Computed values

Formula & Symmetry & System & Theory & Total energy per atom referenced to zero strain [meV atom⁻¹] & Direction-averaged in-plane stress σ$_{ip}$ (positive for tension) [GPa] \\
\hline
orthorhombic ordered In$_{0.5}$Ga$_{0.5}$As$_{0.5}$Sb$_{0.5}$ & Pmm2, no. 25 & -1.6% biaxial strain parallel to (100) & PET-OMat-S (machine-learned potential) & 4.474 & -1.526 \\